Simulation summary

| Compound | Case | Theory | Remark | Segregation energy from the ninth atomic layer to the fourth atomic layer (between the dimer rows) (negative if favourable) [eV] |
|---|---|---|---|---|
| clean Si(001)-2×1, with its top layer of P | neutral S atom on Si's site, 2.36 nm² cell | r2SCAN+rVV10 | this method missed its lab check; may include the trapping of the dopant's carrier; the dopant has lost some of that site's bonds | -0.08 |